DFT results

formula & case & theory & remark & log10 of the forward rate constant in s⁻¹ at 200 °C & log10 of the forward rate constant in s⁻¹ at 300 °C & log10 of the forward rate constant in s⁻¹ at 400 °C & log10(k_rev/s⁻¹) at 300 °C, per site at unit coverages \\
\hline
reaction SiCl2N(C(CH3)(NCH(CH3)2))(CH(CH3)2)* → iPr-amd* + SiCl2* on Ni/Si-terminated NiSi(010) (axes b < a < c) & iPr-amd: N,N'-diisopropylacetamidinate & harmonic transition-state theory on optB88-vdW//rev-vdW-DF2 & the same calculation in rev-vdW-DF2 missed its lab check on barriers; the surface itself rearranges & 5.7 & 7.1 & 8.0 & -0.4 \\